Calculated properties

Task: estimate the DFT (PBEsol) result for ZnAl2GeO6 [#146].
Answer: static permittivity 12.9

Task: estimate the DFT (PBEsol) result for WRu2In [#123].
Answer: volume 15.5 Å³ per atom

Q: What does DD-RSH-CAM give for CsKLi2Se2 [#99]?
A: The calculated band gap is 3.87 eV.

Q: What does r2SCAN+rVV10 give for Zr3SeTe5 [#156]?
A: The density of states within about 0.2 eV of the Fermi level is 0.208 states/eV per atom.

Task: estimate the DFT (PBEsol) result for Ti3TaC2 [#166].
Answer: resistivity at 300 K 33.3 μΩ cm

Task: estimate the r2SCAN meta-GGA result for NbPt [Amm2].
Answer: volume 16.6 Å³ per atom

Task: estimate the r2SCAN+rVV10 result for ZrHf2TaN4 [#10].
Answer: calculated band gap 0.00 eV

Task: estimate the HSE06 hybrid DFT result for Ta4Rh [#87].
Answer: volume 17.1 Å³ per atom

Task: estimate the r2SCAN meta-GGA result for NiAs-type IrSn.
Answer: elastic constant C13 135.3 GPa, elastic constant C33 310.3 GPa, elastic constant C44 106.7 GPa, Poisson's ratio (Hill average) 0.339, longitudinal speed of sound in a polycrystal 4.389 km/s and transverse speed of sound in a polycrystal 2.166 km/s

Task: estimate the DFT (PBEsol) result for HfAuAgZn [#44].
Answer: volume 17.0 Å³ per atom

Task: estimate the DFT (PBEsol) result for Y2InN [#166].
Answer: density of states within about 0.2 eV of the Fermi level 0.617 states/eV per atom, mean Fermi velocity 3.964 10⁵ m/s, shear modulus (Hill average) 50.13 GPa, Young's modulus (Hill average) 126.8 GPa, elastic constant C11 169.2 GPa and elastic constant C12 50.86 GPa

Task: estimate the HSEsol result for TaSi2C3 [#156] (under uniaxial strain of +2% in the [0001] direction, other dimensions fixed).
Answer: calculated band gap 0.00 eV